When SnWO4 (space group Pnna) is calculated with DD-r2SCANH with spin-orbit coupling, the calculated band gap is 2.33 eV. Measurements on it find a band gap of 1.7 eV (α (orthorhombic), indirect, approximate).
We ran DFT-HSE06 on SrAcMgO2(AsO4) (space group Pnma) and found that its calculated band gap is 3.99 eV.